Task: estimate the r²SCAN+rVV10 result for monoclinic Cu2In2Te3I2 (space group C2, monoclinic).
Answer: B_0 29 GPa

Q: What does r2SCAN meta-GGA give for AlB2-type DyGa2?
A: The resistivity ρ at 300 K is 29.2 micro-ohm cm.

Task: estimate the r2SCAN meta-GGA result for the (310) surface plane of cubic Ca3YO4 (space group Pm-3m, cubic).
Answer: E_surf 0.95 J/m^2

Q: What does HSE06 hybrid DFT give for tetragonal TaBO4 (space group I4_1/amd, tetragonal) (temperature: 300)?
A: The κ_L along the highest-κ_L direction (BTE, HSE06, 300 K) is 55.80 W m⁻¹ K⁻¹, the orientation-averaged phonon thermal conductivity at 300 K excluding phonon-isotope scattering (BTE with the HSE06 hybrid functional) is 48.62 W m⁻¹ K⁻¹, the fractional four-phonon scattering rate Γ_4/Γ_tot of heat-carrying phonons at 300 K from the HSE06 Boltzmann transport equation (BTE) is 2.4 %, the phonon MFP at 50% of cumulative κ_L at 300 K from the HSE06 Boltzmann transport equation is 197.3 nm, the lattice thermal conductivity along the a axis at 300 K from the Boltzmann transport equation with HSE06 is 44.76 W m⁻¹ K⁻¹ and the phononic thermal conductivity κ_ph parallel to the crystallographic b axis at 300 K from the BTE at the HSE06 level is 44.76 W m⁻¹ K⁻¹.

Q: What does r2SCAN meta-GGA give for ScIrTe3 (space group Pca21)?
A: The magnetic moment per atom is 0.00 μB per atom.

Q: What does HSE06 hybrid DFT give for orthorhombic AlN (space group Pnnm, orthorhombic)?
A: The computed energy band gap is 5.43 eV.
Measurements on AlN (phase not stated) find a band gap of 6.28 eV (5 K, direct, optical absorption).

Task: estimate the r²SCAN's bands fitted to HSE06's (with spin-orbit coupling) result for triclinic MgNb4O10 (space group P1, triclinic).
Answer: E_g used (HSE06+SOC) 1.25 eV

Task: estimate the r²SCAN+U result for ErCu3FeTi3O12 (space group R-3).
Answer: E_form -2.44 eV atom⁻¹